Computed values

At the HSE06 level, Pb2Sn2SeTe3 (space group C2/m) shows a computed band gap of 0.56 eV.

According to HSE06+D3(BJ), CS2 (space group P63/mmc) has a computed band gap of 0.00 eV.

According to LDA, V5Se2 (space group I4/mmm) has a computed band gap of 0.00 eV.

At the LDA level, Mn2Co4AlGe (space group P4/mmm) (+1.5% uniaxial strain along [001]) shows a computed band gap of 0.00 eV.

According to OFR2, Zr3Ir2RhGa3 (space group P-62m, hexagonal) has a computed band gap of 0.00 eV.

At the TM level, Ba2MgWO6 (space group I4/mmm, tetragonal) shows a computed band gap of 2.87 eV.

According to BEEF-vdW, PtPd2Te3Se3 (space group P3m1) has a computed band gap of 0.00 eV.

According to HISS, CaCrIrGe2 (space group I-4m2, tetragonal) has a computed band gap of 0.00 eV.

At the HSE06+D3 level, PS2 (space group C2, monoclinic) (same cell size and shape as AsS2) shows a computed band gap of 2.78 eV.

At the PBEsol level, FeAg2Cu3Sn6 (space group P3m1, trigonal) shows a computed band gap of 0.00 eV.

According to HSEsol, InAlO3 (space group R3c, rhombohedral) (-2% (10-10) biaxial strain) has a computed band gap of 4.08 eV.

According to SCAN0, MgGa2SnO6 (space group P-3m1, trigonal) has a computed band gap of 3.13 eV.